Simulation summary

Ba2OSe (P3121, No. 152) | r²SCAN+rVV10 | theoretical direct gap Eg^dir 2.51 eV
AsHTh (P-6m2, No. 187), temperature: 300 | Boltzmann equation in the hybrid HSE06 | average lattice thermal conductivity at room temperature from the Boltzmann transport equation (HSE06) 26.87 W/m·K | κL along the lowest-κ direction at room temperature (HSE06, BTE) 24.15 W/m·K | ratio of maximum to minimum directional lattice thermal conductivity at room temperature from the Boltzmann transport equation with HSE06 1.17 | mean ratio of phonon linewidth to phonon frequency at room temperature from the Boltzmann equation with HSE06 force constants 0.30 % | fractional contribution of the wave-like channel to κph at room temperature (BTE, HSE06 force constants) 0.04 %
Li3CaSbO5 (P-1), (21-1) surface | r²SCAN | surface formation energy 0.82 J/m²
NbS2 (R-3m, No. 166) | r²SCAN, from the Fermi surface | direction-averaged plasma frequency 4.34 eV
PdSeSn (Pca21, No. 29) | r²SCAN, with independent particles | imaginary part of the film's refractive index at 365 nm 2.94 | film refractive index at 365 nm 2.45
HgSSeTa (Pc, No. 7) | r²SCAN+rVV10 | volume 22.8 Å3/atom
NbO2 (I41/amd, No. 141) | r²SCAN, from the optical spectrum | ωp,intra 5.03 eV
AuBiCu2MgPd (Cm, No. 8) | PBEsol | bulk modulus B0 113 GPa